Calculations on Al3CuRu2 [Cmmm] with r2SCAN (remark: without LO-TO splitting) yield a top zone-centre optical mode of 393 cm^-1.

With PBEsol, we obtain for C2NbTa [Pmmn] (remark: without LO-TO splitting) a top zone-centre optical mode of 661 cm^-1.

Calculations on CdIn6Y3Zn2 [C2/m] with PBEsol (remark: without LO-TO splitting) yield a top zone-centre optical mode of 191 cm^-1.

With r2SCAN, we obtain for As3In5P2 [Imm2] (remark: without LO-TO splitting) a top zone-centre optical mode of 324 cm^-1.

With PBEsol, we obtain for Al3BNP3 [Cm] (at 6 GPa) (remark: without LO-TO splitting) a top zone-centre optical mode of 761 cm^-1.

Calculations on GePdTi [P-62m] (-0.5% uniaxial strain along [11-20]) with PBEsol (remark: without LO-TO splitting) yield a top zone-centre optical mode of 268 cm^-1.

Calculations on antimony trifluoride [Cmcm] with PET-OMat-S+D3(BJ) (machine-learned potential) (remark: without LO-TO splitting) yield a top zone-centre optical mode of 458 cm^-1.

With PET-OMAD-S+D3(BJ) (machine-learned potential), we obtain for As2S6Ti [R3] (+1.5% biaxial strain in the (0001) plane) (remark: without LO-TO splitting) a top zone-centre optical mode of 404 cm^-1.

With r2SCAN, we obtain for AgCo3NbTa [R3m] (on the lattice of TaNbCo3Cu) (remark: without LO-TO splitting) a top zone-centre optical mode of 448 cm^-1.

With r2SCAN, we obtain for AlLa2Si [Amm2] (remark: without LO-TO splitting) a top zone-centre optical mode of 326 cm^-1.

With HSE06, we obtain for GeIr6Si [I-42m] (+2.25% uniaxial strain along [001], other dimensions held) (remark: without LO-TO splitting) a top zone-centre optical mode of 384 cm^-1.

With HSE06, we obtain for InKS [P21/m] (remark: without LO-TO splitting) a top zone-centre optical mode of 218 cm^-1.